Computed values

FeLaN3 (P21/m, monoclinic) by DFT-HSE06 -> calculated band gap 0.41 eV